When P substituting for Te (next to 3 W) in NbWTe4 (P-6m2) (1 in 16) is calculated with DFT (r2SCAN) (remark: doubtful: it includes the strain energy of another functional's geometry), the substitution energy E<sub>sub</sub> is 0.41 eV.